- Ta$_2$PdTe$_6$ in bilayer form: r²SCAN+rVV10 interfacial normal stiffness 52.9 GPa/nm, interlayer sliding stiffness 21.4 GPa/nm, spacing between the closest atomic planes of the two layers 2.614 angstrom
- Ba$_3$Nb$_2$O$_8$ (01$\bar{1}$2)/Pr$_2$O$_2$S (01$\bar{1}$1) heterointerface: r²SCAN+rVV10 with HSE06 band edges (remark: 4f levels left out) valence band lineup (Ba$_3$Nb$_2$O$_8$ measured from Pr$_2$O$_2$S) -1.98 eV, conduction band lineup (Ba$_3$Nb$_2$O$_8$ measured from Pr$_2$O$_2$S) 0.33 eV
- Cr (110)–ML ZrS$_2$ interface: r²SCAN+rVV10 with HSE06 band edges (remark: the sheet didn't stay whole; this method failed a lab check: a barrier's change between two contacts, against spectra) Schottky barrier height for electrons 0.669 eV, Schottky barrier height for holes 1.317 eV
- Th (100) contact to Ge (100): r²SCAN+rVV10 with HSE06 band edges (remark: this method failed a lab check: a barrier's change between two metals on one substrate) Schottky barrier height for electrons 0.69 eV, Schottky barrier height for holes -0.02 eV